DFT results

BaSr2TaN3 [No. 38] / GGA-PBEsol / atomic volume: 20.7 Å³ per atom
Mg5Cu [P-62m] / EAM (force field) / atomic volume: 20.9 Å³ per atom
V4Pd4Ag3Au [C2] / PET-OMat-S (machine-learned potential) / atomic volume: 15.2 Å³ per atom
TiGeO4 [No. 65] / rigid-ion Morse (force field) / atomic volume: 9.9 Å³ per atom
Rh2O3(II) / CHGNet 0.3.0 (machine-learned potential) / atomic volume: 10.6 Å³ per atom
Y3LuW4N12 [No. 5] / SevenNet-l3i5 (machine-learned potential) / atomic volume: 15.7 Å³ per atom
Hf5ZrCu10 [I4mm] / GGA-PBEsol / atomic volume: 15.1 Å³ per atom
MnFe2Ni2 [No. 123] / MEAM (force field) (remark: doubtful: it relaxed to a cell whose proportions differ from the given one's by over 8%) / atomic volume: 11.7 Å³ per atom
Nb6SnWS16 [No. 6] / rev-vdW-DF2 / atomic volume: 19.7 Å³ per atom
Ba8Ir4Al3Ga [No. 160] / PET-OMAD-S (machine-learned potential) / atomic volume: 36.8 Å³ per atom
Fe12GaGe3 [Imm2] / GGA-PBEsol / atomic volume: 11.6 Å³ per atom
ScZrPSe [No. 160] / r²SCAN / atomic volume: 19.7 Å³ per atom
ZrRhAs [F-43m] / GAM / atomic volume: 19.0 Å³ per atom
LaAl2Sn2 [No. 69] / GGA-PBEsol / atomic volume: 24.4 Å³ per atom
Co2Cu5 [No. 71] / r²SCAN (remark: doubtful) / atomic volume: 11.4 Å³ per atom
TiTe4 [No. 124] / MACE-MPA-0 (machine-learned potential) / atomic volume: 29.8 Å³ per atom